Calculated properties

Formula	Functional	Atoms swapped into the seed [%]
Pd/Pd(100) at +2% strain, 540 K and 0.3 ML/s	PBE hop and exchange barriers with kinetic Monte Carlo	0.0
Au deposited at 325 K and 0.001 ML/s on Pd(100) under +2% strain	PBE hop and exchange barriers with kinetic Monte Carlo	0.4
Rh deposited on Rh(100) at 630 K at a rate of 0.5 ML/s	PBE hop and exchange barriers with kinetic Monte Carlo	0.0
Ag/Ag(100) at +2% strain, 220 K and 0.001 ML/s	PBE hop and exchange barriers with kinetic Monte Carlo	0.0